formula & case & theory & remark & classical barrier to electron trapping by the defect in charge state +2, from configuration-coordinate curves [eV] & E_b (Marcus), electron capture, q = +2 [eV] \\
\hline
monoclinic gallia & pair made of a gallium vacancy and sulfur at the oxygen position (VGa–SO), Ga site of CN 4 (mean Ga–O 1.84 Å) plus O site of CN 4 (mean O–Ga 2.01 Å), net spin 1 μB at charge +2, 0 μB at charge +1, metastable at charges +2 and +1 & DD-r2SCAN & it has rearranged away from the named sites; one charge is never the lowest (negative U); the same atoms are lower as another defect; such barriers missed their lab check, and real ones can be far lower & 0.51 & 0.59 \\